Simulation summary

1. γ-InSe (R3m) with 6.25 % of the In atoms substituted by Zn, i.e. 1.1×10²¹ Zn per cm³, 3D bulk layered phase, charge-neutral ordered dopants, site bonded to 3 Se and 1 In, lower half of its layer along z, undoped r2SCAN+rVV10 cell, 3m dopant site, no spin-orbit: TASK on r²SCAN+rVV10 geometries (remark: not checked against measurements; another form is close in energy, and other methods may prefer it) dopant scattering potential for holes (rms matrix element times cell volume, between states 0.37 Å⁻¹ apart and 0.61 eV from the band edge) 240 eV Å³
2. Ge (Fd-3m) with V on 0.781% of the Ge sites (3.4×10²⁰ cm⁻³), periodic array of neutral dopants, at the undoped r2SCAN lattice, no spin-orbit coupling, conduction band edge taken at L: TASK on r²SCAN geometries (remark: not checked against measurements) dopant scattering potential for holes (rms matrix element times cell volume, between states 0.48 Å⁻¹ apart and 0.28 eV from the band edge) 65 eV Å³
3. Be-substituted GaSb (F-43m, 1.56% Be occupancy on the Ga site, 2.7×10²⁰ cm⁻³), neutral dopants in a periodic supercell, lattice constants fixed at the undoped r2SCAN+rVV10 values, without SOC: DFT (r2SCAN) (remark: not checked against measurements) dopant scattering potential for holes (rms matrix element times cell volume, between states 0.45 Å⁻¹ apart and 0.22 eV from the band edge) 25 eV Å³